Compound & Symmetry & Functional & Result & observed \\
\hline
orthorhombic CuMgZn & Imma & the RPA on formation and cohesion (on PBEsol's orbitals) & cohesive energy by the RPA 2.09 eV per atom; formation energy by the RPA -0.20 eV per atom & - \\
orthorhombic Ca$_2$N$_3$P & Cmce & the RPA on formation and cohesion (on PBEsol's orbitals) & cohesive energy by the RPA 4.64 eV per atom; formation energy by the RPA -1.16 eV per atom & - \\
NaSnN & P63mc & the RPA on formation and cohesion (on PBEsol's orbitals) & cohesive energy by the RPA 3.14 eV per atom & - \\
orthorhombic Li$_5$Sn & Cmcm & the RPA on formation and cohesion (on r²SCAN's orbitals) & cohesive energy by the RPA 2.07 eV per atom & - \\
orthorhombic BeGeN$_2$ & Pmc2$_1$ & the RPA on formation and cohesion (on PBEsol's orbitals) & cohesive energy by the RPA 4.85 eV per atom; formation energy by the RPA -0.73 eV per atom & - \\
NaBO2 & R-3c & the RPA on formation and cohesion (on PBEsol's orbitals) & cohesive energy by the RPA 5.28 eV per atom; formation energy by the RPA -2.45 eV per atom & formation enthalpy -977 kJ/mol (298 K) \\
Mg2Ru5Sn3 & C2/m & the RPA on formation and cohesion (on PBEsol's orbitals) & cohesive energy by the RPA 4.63 eV per atom & - \\
monoclinic Ti$_3$N$_4$ (titanium(IV) nitride) & C2/m & the RPA on formation and cohesion (on PBEsol's orbitals) & cohesive energy by the RPA 6.02 eV per atom & - \\
cubic Ca2Sn & Fm-3m & the RPA on formation and cohesion (on PBEsol's orbitals) & cohesive energy by the RPA 2.72 eV per atom & - \\
orthorhombic Ba$_3$O$_7$Ti$_2$ & Fmm2 & the RPA on formation and cohesion (on PBEsol's orbitals) & cohesive energy by the RPA 5.84 eV per atom & - \\
hexagonal BrLi$_{10}$N$_3$ & P$\bar{6}$m2 & the RPA on formation and cohesion (on PBEsol's orbitals) & cohesive energy by the RPA 2.78 eV per atom; formation energy by the RPA -0.63 eV per atom & - \\
trigonal Al$_2$CaSi$_2$ & P$\bar{3}$m1 & the RPA on formation and cohesion (on PBEsol's orbitals) & cohesive energy by the RPA 3.65 eV per atom; formation energy by the RPA -0.32 eV per atom & - \\